Calculated properties

CsCl-type RhIn (space group Pm-3m) (r2SCAN structure) was studied in HSE06 + Boltzmann transport with a constant mean free path (remark: the same calculation in r2SCAN missed its lab check; the lattice has imaginary phonons at 295 K in one or more functionals; the mean Hall coefficient's sign depends on the scattering that is assumed), where its ordinary RH (295 K, B → 0) equals -2.20 ×10⁻¹⁰ m³/C. Within r2SCAN+rVV10, the reaction MoOCl4 → MoOCl3* + Cl* at a full inhibitor layer of butanal (bound by butanal → C4H7O* + ½ H2; 4.0 per nm²) on clean (110) surface of tungsten (1.48 nm² surface unit cell) (remark: not checked against measurements; a product has no bond to the surface, and might desorb; the inhibitors move aside, over an unknown barrier) is found to have an energy change of reaction from isolated reactants to adsorbed products of -1.87 eV. Within transition-state theory on PBEsol with r2SCAN+rVV10's prefactor, a single Cu adatom at a densely packed step edge of Al(100) (remark: the same calculation in r2SCAN+rVV10 missed its lab check on barriers; the prefactor is assumed, and may be tenfold off) is found to have a step-edge exchange rate per path for adatom descent at 25 °C of 1200 s⁻¹, a step-edge exchange rate per path for adatom descent at 100 °C of 100000 s⁻¹, a step-edge exchange rate per path for adatom descent at 250 °C of 1.6e+07 s⁻¹ and a step-edge exchange rate per path for adatom descent at 400 °C of 2.6e+08 s⁻¹. NbCl5 on bare alpha-Al2O3(0001) (non-dissociative adsorption, θ = 0.73 nm⁻²) was studied in r2SCAN+rVV10 (remark: at best metastable, as a reacted form is lower in r2SCAN+rVV10), where its net Bader charge of the adsorbate equals -0.50 e and its ΔE_vac on adsorption equals 0.82 eV.